Computed values

formula & symmetry & case & method & remark & surface energy per unit area [J/m2] \\
\hline
B₅CN₄ & No. 160 & (11-23) face & r2SCAN & - & 2.78 \\
ordered InAs₀.₂₅P₀.₇₅ & No. 215 & (110) face & r2SCAN+rVV10 & - & 0.80 \\
PtScZn & No. 63 & (130) face & r2SCAN & - & 1.33 \\
Nb₄O₁₀TiV₃ & No. 15 & (001) face & r2SCAN+U & - & 1.65 \\
BH₆P & No. 146 & (21-31) face & r2SCAN+rVV10 & - & 0.21 \\
Cu3TeSe2 & Imm2 & (011) surface & PBEsol & - & 0.29 \\
CuLuSeTe₃Zn₂ & No. 160 & (0001) face & r2SCAN+rVV10 & may be polar & 0.61 \\
KSiAs & P63mc & (10-11) surface & r2SCAN+rVV10 & may be polar & 0.63 \\
C₂TiV & No. 141 & (100) face & PBEsol & - & 1.63 \\
Ni₁₂O₁₃ & No. 148 & (10-11) face & r2SCAN & - & 1.25 \\
AgInTe₄Zn₂ & No. 82 & (100) face & r2SCAN+rVV10 & - & 0.66 \\
Ag₂AuS₄Ta & No. 31 & (120) face & r2SCAN+rVV10 & - & 0.35 \\
H₃Nb₂ & No. 43 & (111) face & r2SCAN & - & 1.20 \\
In₃KMg₃Na₂Pb₃Se₁₂ & No. 74 & (100) face & r2SCAN & - & 0.31 \\
LiPd₂Sn & No. 225 & (111) face & r2SCAN & - & 1.03 \\
Ag₂AuGe & No. 25 & (101) face & r2SCAN & - & 0.66 \\
C₄W₄Y & No. 87 & (121) face & r2SCAN & - & 2.03 \\
Ag₂Bi₂O₇W & No. 9 & (31-1) face & r2SCAN+rVV10 & - & 0.77 \\
MgRhScSn & No. 216 & (110) face & PBEsol & - & 1.14 \\
B₂Se₄Zn & No. 82 & (103) face & PBEsol & - & 0.48 \\
B₂CrMo & No. 38 & (111) face & r2SCAN & - & 2.78 \\
AgInSnSe4 & I-4 & (101) surface & r2SCAN+rVV10 & - & 0.51 \\
BiCs₃Te₃ & No. 15 & (401) face & r2SCAN+rVV10 & - & 0.23 \\
Al₂GaZn & No. 160 & (10-17) face & r2SCAN+rVV10 & - & 0.90 \\